1. D022 TiAl3, (100)-oriented surface, 3.8 Å thick: r²SCAN (remark: doubtful: it includes the strain energy of another functional's geometry) surface energy γ 1.92 J/m^2
2. double perovskite LiLa2RuO6, (010)-oriented surface, 8.7 Å thick: GGA-PBE (remark: not the ground state) surface energy γ 1.03 J/m^2
3. ZrSnSSe3, sheet: GGA-PBE calculated VBM–CBM gap 0.00 eV
4. Nb2WCN2 (P3m1), (11-20) surface, 5.9 Å film: GGA-PBE surface energy γ 2.99 J/m^2